Q: What does r2SCAN meta-GGA give for LaIrRhSnP [P4/nmm]?
A: The a-axis lattice constant is 4.136 Å and the c is 11.02 Å.

Q: What does HISS give for a (11-20) slab of TaMo2CN2 [#187] (8.7 Å film)?
A: The computed bandgap is 0.00 eV.

Q: What does DFT-LDA give for a sheet of BiSb3S2Te4 [Pm] (1 layer) (remark: doubtful)?
A: The ionization potential (IP) is 5.26 eV.

Task: estimate the rVV10 result for a 2D sheet of zirconium rhenium sulfide (ZrReS4) [#12] (1 layer).
Answer: electronic density of states near the Fermi level (within about 0.2 eV) 0.499 states/eV per atom

Q: What does r2SCAN meta-GGA give for a (100) slab of layered perovskite Sr2RuO4 (7.7 Å film)?
A: The average nearest-neighbour interatomic distance is 2.112 Å, the film thickness measured between the outermost atomic centers is 6.225 Å and the shortest interatomic distance d_min is 1.887 Å.

Task: estimate the SOGGA result for the (11-20) surface of Ir2RhCo3 [P3m1] (7.9 Å film).
Answer: vacuum work function 4.63 eV

Q: What does DFT-LDA give for a rhenium atom occupying a gallium lattice site in gallium arsenide (GaAs) (1 in 16) (remark: doubtful: it includes the strain energy of another functional's geometry)?
A: The substitutional energy is 3.21 eV.

Q: What does HSE06 hybrid DFT give for a neutral iron-site vacancy in YFePd6 intermetallic [#123] (32-atom cell)?
A: The electronic density of states near the Fermi level (within about 0.4 eV) is 0.419 states/eV per atom, the spin polarization near the Fermi level is -38.86 %, the total spin magnetic moment of the cell is 14.98 μB and the largest local magnetic moment (spin contribution) is 3.939 μB.

Task: estimate the r2SCAN meta-GGA result for the (101) surface of Cu2SiSe4 [I-42m] (4.7 Å film).
Answer: electronic density of states near the Fermi level (within about 0.2 eV) 1.031 states/eV per atom

Q: What does r2SCAN meta-GGA give for a (11-20) slab of SrCaNi3 intermetallic [#156] (6.0 Å film)?
A: The surface energy γ is 1.01 J m-2.

Q: What does HSE06+D3(BJ) give for a tantalum atom occupying a hafnium lattice site (next to 6 Te) in Hf2ZrSeTe5 [#156] (1 in 8) (remark: doubtful: it includes the strain energy of another functional's geometry)?
A: The substitutional energy is 1.99 eV.

Q: What does OFR2 give for a tungsten atom occupying a molybdenum lattice site (next to 2 Mo, 6 Si and 4 Ta) in titanium molybdenum tantalum silicide (TiMo2TaSi4) [#25] (1 in 8) (remark: doubtful: it includes the strain energy of another functional's geometry)?
A: The substitutional energy is 0.37 eV.

Task: estimate the r2SCAN meta-GGA result for neutral interstitial potassium in KNa2SbCl6 [#146] (30-atom cell).
Answer: total spin magnetic moment of the cell 0.993 μB and largest local magnetic moment (spin contribution) 0.370 μB

Task: estimate the MACE-MPA-0+D3(BJ) (machine-learned potential) result for Cu2ZrS3 [P21/m] (remark: without LO-TO splitting).
Answer: ω_max(Γ) 349 cm-1

Task: estimate the r2SCAN meta-GGA result for C substituting for N (next to 2 In, 2 Sc and 2 Y) in YSc4In3N8 [C2/m] (1 in 16) (remark: doubtful: the moment doesn't fit the electron count, so bands are partly filled on this k-mesh).
Answer: total spin magnetic moment of the cell 0.887 μB and largest local magnetic moment (spin contribution) 0.375 μB

Task: estimate the rVV10 result for Tl3Al2GaSe4Te2 [#8].
Answer: formation energy per atom -0.34 eV per atom

Q: What does r²SCAN+D3(BJ) give for Ga6S6TeSe2 [#12] (remark: doubtful: it includes the strain energy of another functional's geometry)?
A: The E_mix (ref. Ga2S2Te and Ga2S2Se, both R-3m) is 13.42 meV atom⁻¹.

Q: What does r2SCAN meta-GGA give for cobalt platinum nickel silicide (CoPt4Ni3Si8) [#6]?
A: The a-axis lattice constant is 5.349 Å, the b lattice parameter is 3.449 Å and the c is 11.64 Å.

Q: What does PET-MAD-S 1.6 (machine-learned potential) give for a (11-20) slab of Cd3Zn2S2Se3 [#160] (4.1 Å film)?
A: The surface energy γ is 0.31 J m-2.

Q: What does r²SCAN+SOC give for Y substituting for Pd in Pd [Fm-3m] (1 in 27)?
A: The electronic density of states near the Fermi level (within about 0.4 eV) is 1.480 states/eV per atom.

Q: What does r2SCAN meta-GGA give for Ag7Al intermetallic [#139]?
A: The electronic density of states near the Fermi level (within about 0.2 eV) is 0.260 states/eV per atom.

Q: What does DFT (PBEsol) give for a copper atom occupying a gallium lattice site in YRhInGa4 intermetallic [#123] (1 in 16)?
A: The substitutional energy is 0.69 eV.

Task: estimate the r2SCAN meta-GGA result for ScIr2Co intermetallic [#12].
Answer: computed bandgap 0.00 eV

Q: What does r2SCAN meta-GGA give for a neutral hafnium-site vacancy (site 1 of 2) in hafnium titanium molybdenum nitride (Hf2TiMo3N6) [#1] (36-atom cell)?
A: The mean outward relaxation of the nearest neighbours around the defect is 0.069 Å and the maximum atomic displacement in the host lattice is 0.208 Å.